{"compound": "SnSb2Te4", "system": "bismuth incorporated on the antimony sublattice (Bi_{Sb}) in a sheet, 1 in 8", "method": "PBEsol", "E_vac − E_VBM [eV]": 4.88}
{"compound": "hexagonal Sn2SbBr(11-20) surface", "space_group": "No. 187", "system": "4.3 Å film", "method": "PBEsol", "E_vac − E_VBM [eV]": 4.51}
{"compound": "pyrite-type MgF2(001) surface", "system": "7.5 Å film", "method": "PBEsol", "E_vac − E_VBM [eV]": 8.16}
{"compound": "monoclinic Bi3SbTe6", "space_group": "No. 6", "system": "two-dimensional structure, 1 layer", "method": "HSE06", "E_vac − E_VBM [eV]": 5.59}
{"compound": "monoclinic TaNbP2(010) surface", "space_group": "No. 7", "system": "14.1 Å film", "method": "r2SCAN", "E_vac − E_VBM [eV]": 4.01}
{"compound": "InSb-I(110) surface", "system": "13.8 Å film", "lab value": "ionisation energy = 4.77 eV (single crystal, (110) face, 300 K, p-type, 5e14 cm-3, photoelectric emission)", "method": "PBEsol", "E_vac − E_VBM [eV]": 4.53}
{"compound": "rhombohedral Al2O3(11-20) surface", "space_group": "No. 148", "system": "4.8 Å film", "method": "PBE+D3(BJ)", "E_vac − E_VBM [eV]": 6.90}
{"compound": "tetragonal ZrOS(100) surface", "space_group": "No. 129", "system": "5.4 Å film", "method": "rSCAN", "E_vac − E_VBM [eV]": 5.97}
{"compound": "trigonal ZrSSe", "space_group": "No. 156", "system": "two-dimensional structure, 5 layers", "method": "PBE+D3(BJ)", "remark": "doubtful", "E_vac − E_VBM [eV]": 5.77}
{"compound": "BiSbTe3", "system": "neutral bismuth on the antimony site (Bi_{Sb}) in a sheet, 20-atom cell", "method": "HSE06@PBE", "E_vac − E_VBM [eV]": 5.46}
{"compound": "monoclinic AlPO4(001) surface", "space_group": "No. 4", "system": "4.5 Å film", "method": "PBE0@PBE", "E_vac − E_VBM [eV]": 10.01}
{"compound": "NaSbO2", "space_group": "C2/c", "system": "(001) surface, 8.7 Å film", "method": "PBEsol", "E_vac − E_VBM [eV]": 4.65}
{"compound": "monoclinic SnSi3(110) surface", "space_group": "No. 12", "system": "3.9 Å film, hydrogen-capped", "method": "PBEsol", "E_vac − E_VBM [eV]": 5.75}
{"compound": "orthorhombic Cs2Au2Br3Cl3(110) surface", "space_group": "No. 42", "system": "8.0 Å film", "method": "PBE", "remark": "doubtful: the k-mesh, or the interpolation on it, may be too coarse", "E_vac − E_VBM [eV]": 6.48}
{"compound": "orthorhombic Cd3SSeTe(100) surface", "space_group": "No. 44", "system": "4.4 Å film", "method": "PBE", "E_vac − E_VBM [eV]": 5.38}
{"compound": "rhombohedral SnBiSbS4", "space_group": "No. 160", "system": "two-dimensional structure, 1 layer", "method": "r2SCAN+rVV10", "remark": "doubtful", "E_vac − E_VBM [eV]": 6.07}
{"compound": "monoclinic MoW2S6", "space_group": "No. 8", "system": "two-dimensional structure, 1 layer", "method": "LDA", "E_vac − E_VBM [eV]": 6.06}
{"compound": "As2Se3", "space_group": "C2/m", "system": "sheet, 2 layers", "method": "PBE+D3(BJ)", "remark": "doubtful: the k-points may have missed a band edge, or a crossing of bands", "E_vac − E_VBM [eV]": 5.17}
{"compound": "B-type Sc2O3(100) surface", "space_group": "No. 12", "system": "17.2 Å film", "method": "PBEsol", "E_vac − E_VBM [eV]": 5.97}
{"compound": "SnCd2F6", "space_group": "I4/mmm", "system": "(100) surface, 5.9 Å film", "method": "PBE", "E_vac − E_VBM [eV]": 5.78}
{"compound": "rocksalt BaO(001) surface", "system": "16.8 Å film", "lab value": "BaO (Fm-3m): ionisation energy = 5 eV (photoemission threshold)", "method": "HSE06@PBE", "E_vac − E_VBM [eV]": 4.26}
{"compound": "trigonal LaYO3(11-20) surface", "space_group": "No. 164", "system": "3.8 Å film", "method": "r2SCAN+D3(BJ)-ATM", "E_vac − E_VBM [eV]": 4.52}
{"compound": "zincblende GaN(110) surface", "space_group": "No. 216", "system": "8.0 Å film", "lab value": "GaN (P63mc): ionisation energy = 7.5 eV (p-type; sum of electron affinity and band gap)", "method": "PBE0@PBE", "E_vac − E_VBM [eV]": 6.98}
{"compound": "beta-Ga2O3", "space_group": "C2/m", "system": "(100) surface, 17.9 Å film", "method": "RPBE", "E_vac − E_VBM [eV]": 7.02}